Computed values

clean bixbyite In2O3(111) surface, C atom (bonded to O and 2 C) of intact adsorbed acetylacetone (enol), surface coverage 0.56 nm⁻²; r²SCAN+rVV10 (remark: at best metastable, as a reacted form is lower); d(C–O) 1.35 angstrom; minimum bond distance r_min(C–C) 1.35 angstrom; C-C bond length (max) 1.49 angstrom; height z (z = 0 at the top heavy atom of the adsorbate-free surface) 1.7 angstrom
pristine Cu2O(111), C atom (bonded to O and 2 C; one of 2 alike) of intact adsorbed acetylacetone (enol), surface coverage 0.81 nm⁻²; r²SCAN+rVV10 (remark: another termination may be more stable; the surface is metastable, as it has a lower form; includes a rearrangement of the slab); d(C–O) 1.27 angstrom; minimum bond distance r_min(C–C) 1.41 angstrom; C-C bond length (max) 1.49 angstrom; height z (z = 0 at the top heavy atom of the adsorbate-free surface) 2.2 angstrom
o-HfO2 (space group Pca21, orthorhombic), pair made of O-site C and Hf-site Si (CO–SiHf), net charge +1, oxygen site of coordination number 4, defect symmetry C1; HSE06 at r²SCAN's lattice; d(C–O) at the defect 1.422 angstrom; ⟨d(Si–O)⟩ over 3 O neighbors of the defect Si 1.662 angstrom
hydroxylated monoclinic ZrO2(-111), with 4.5 bridging OH per nm², C atom (in C12H10Co2O6; bonded to O and Co; one of 5 alike) of reacted dicobalt hexacarbonyl tert-butylacetylene (rearranged), coverage 0.75 per nm²; r²SCAN+rVV10 (remark: other products may be lower); d(C–O) 1.15 angstrom; d(C–Co) 1.76 angstrom; height z (z = 0 at the top heavy atom of the adsorbate-free surface) 2.0 angstrom
fluorinated bixbyite Y2O3(111) with a bridging fluorine density of 3.1 × 10¹⁴ cm⁻², C atom (in C5HF6O2; bonded to O and 2 C; one of 2 alike) of reacted hexafluoroacetylacetone (enol) (split into C5HF6O2 (on Y) and H (on O)), surface coverage 0.52 nm⁻²; r²SCAN+rVV10 (remark: other products may be lower); d(C–O) 1.27 angstrom; minimum bond distance r_min(C–C) 1.39 angstrom; C-C bond length (max) 1.53 angstrom; height z (z = 0 at the top heavy atom of the adsorbate-free surface) 1.4 angstrom
adsorbate-free Co(0001), C atom (bonded to O and 2 C, and to Co of the surface) of intact adsorbed acetone, surface coverage 1.19 nm⁻²; r²SCAN+rVV10; d(C–O) 1.37 angstrom; d_C-C 1.50 angstrom; interatomic distance of the C-Co bond (adsorbate to substrate) 2.02 angstrom; height z (z = 0 at the top heavy atom of the adsorbate-free surface) 2.1 angstrom
OH-terminated β-Ga2O3(010) with 5.8 terminal and 5.8 bridging hydroxyls per nm², C atom (in C5H7O2; bonded to O and 2 C; one of 2 alike) of reacted acetylacetone (enol) (split into C5H7O2 (on Ga) and H (on O)), surface coverage 0.73 nm⁻²; r²SCAN+rVV10 (remark: other products may be lower); d(C–O) 1.28 angstrom; minimum bond distance r_min(C–C) 1.41 angstrom; C-C bond length (max) 1.50 angstrom; height z (z = 0 at the top heavy atom of the adsorbate-free surface) 1.0 angstrom
bare β-Si3N4(10-10), C atom (in C5H7O2; bonded to O and 2 C; one of 2 alike) of reacted acetylacetone (enol) (split into C5H7O2 (on Si) and H (on N)), coverage 0.76 per nm²; r²SCAN+rVV10 (remark: other products may be lower); d(C–O) 1.31 angstrom; minimum bond distance r_min(C–C) 1.39 angstrom; C-C bond length (max) 1.48 angstrom; height z (z = 0 at the top heavy atom of the adsorbate-free surface) 2.8 angstrom
0.25 ML O(fcc)/Ir(111)-(2×2), C atom (bonded to O and Co, and to Ir of the surface; one of 2 alike) of intact adsorbed CoCp(CO)2, surface coverage 0.98 nm⁻²; r²SCAN+rVV10 (remark: at best metastable, as a reacted form is lower; a bond of the surface opens); d(C–O) 1.18 angstrom; d(C–Co) 1.94 angstrom; interatomic distance of the C-Ir bond (adsorbate to substrate) 1.95 angstrom; height z (z = 0 at the top heavy atom of the adsorbate-free surface) 0.8 angstrom
ZrHfO4 (space group Pc, monoclinic), pair made of O-site C and a vacant O site (CO–VO), orthorhombic (polar), (001) planes occupied alternately by Hf and Zr, defect charge +3, O site with CN = 3, C1 local symmetry; RPBE at r²SCAN's lattice; d(C–O) at the defect 1.411 angstrom
adsorbate-free Ni(111), C atom (in CO; bonded to O, and to 3 Ni of the surface) of the adsorbed product of the step CoCp(CO)2 → Co(C5H5)(CO)* + CO*, surface coverage 1.20 nm⁻²; r²SCAN+rVV10 (remark: the product may have lower forms); d(C–O) 1.18 angstrom; shortest C–Ni bond length to the surface 1.92 angstrom; distance from C to the farthest surface Ni atom bonded to it 1.94 angstrom; height z (z = 0 at the top heavy atom of the adsorbate-free surface) 1.4 angstrom